Calculated properties

Within LAK on r2SCAN geometries, a Zn atom (bonded to 4 O; 3.50 Å from the defect) at an O vacancy (charge +2; the missing O was bonded to 3 Ga and 1 Zn; nearest metals Ga at 2.1 Å, Zn at 2.3 Å, Ga at 2.4 Å, Ga at 2.4 Å and Ga at 3.1 Å) in amorphous InGaZnO4 of low density (5.53 g/cm³) (remark: such values missed their lab check; a learned potential made the glass) is found to have a ⁶⁷Zn NMR quadrupolar coupling parameter C_Q of 20.6 MHz.
A Zn atom (bonded to 4 O; 3.97 Å from the defect) at interstitial H (charge +1; as a hydroxyl; nearest metals Zn at 2.2 Å, Zn at 2.3 Å, In at 2.7 Å, In at 2.8 Å and Zn at 2.9 Å) in amorphous In-Zn oxide (In:Zn = 1:3) was studied in LAK on r2SCAN geometries (remark: such values missed their lab check; a learned potential made the glass), where its ⁶⁷Zn NMR quadrupolar coupling parameter C_Q equals -14.4 MHz.